DFT results

Q: What does r²SCAN give for Rb2Gd4Cu4S9 [C2/m]?
A: The field gradient Vzz (Rb) is -3.17 ×10²¹ V/m², the field gradient's asymmetry (Rb) is 0.69, the quadrupole coupling size (Rb) is 10.2 MHz and the highest NQR line (Rb) is 5.51 MHz.